Within HSE06 ΔSCF on r²SCAN geometries, a Ga atom (with a share of the trapped electrons; neighbours O at 1.84, 1.90 and 1.91 Å; nearest metal Ga at 2.47 Å; 1.73 Å from the defect) at an O vacancy (charge 0; the missing O was bonded to 3 Ga; nearest metals Ga at 1.4 Å, Ga at 1.7 Å, Ga at 2.1 Å, Ga at 3.1 Å and Ga at 3.6 Å) in amorphous In-Ga oxide (In:Ga = 1:5) (remark: not checked against measurements; a learned potential made the glass) is found to have a core-electron binding energy shift ΔCEBE of Ga 2p from the Ga mean in the defect-free film of -0.48 eV.
A Ga atom (with a share of the trapped electrons; neighbours O at 1.90, 1.91 and 1.93 Å; nearest metal In at 2.68 Å; 3.85 Å from the defect) at interstitial H (charge -1; as a hydroxyl; nearest metals Ga at 2.5 Å, In at 2.7 Å, In at 2.8 Å, In at 3.2 Å and Ga at 3.2 Å) in a-InGaZnO (In:Ga:Zn = 1:4:1) was studied in LAK ΔSCF on r²SCAN geometries (remark: not checked against measurements; a learned potential made the glass; metals trap two of the electrons, and in HSE06 such forms are almost never as stable as charge +1; without the cell's charged background, about 0.2 eV higher per unit of positive charge), where its core-electron binding energy shift ΔCEBE of Ga 2p from the Ga mean in the defect-free film equals -1.18 eV.